Mn on Ga's site next to a vacancy of N in wurtzite GaN (space group P63mc) (charge -1, spin 2, about C1 symmetry, nucleus: Ga with 3 N at 1.96 to 2.00 Å, 2.82 Å from the atom with the most spin) was studied in PBEsol on HSE06 geometries (remark: may be spin-contaminated; the sign means little, as η is near 1), where its quadrupole coupling eQVzz/h of ⁶⁹Ga equals -12.8 MHz.
Within DD-PBE0 on HSE06 geometries, the V_Ga–Sn_Ga center in beta-Ga2O3 (space group C2/m) (charge 0, spin 1, on the Ga site with 4 O at a mean 1.84 Å and the Ga site with 4 O at a mean 1.84 Å, about C2h symmetry, nucleus: Ga with 4 O at 1.83 to 1.88 Å, 3.27 Å from the atom with the most spin, mean of 4 alike) is found to have a quadrupole coupling eQVzz/h of ⁶⁹Ga of 15.1 MHz and a net spin on the atom (in its Voronoi cell) of -0.001 electrons.